HfMnLaO5 (Pna21, no. 33)
functional: r2SCAN+U
formation energy: -3.29 eV per atom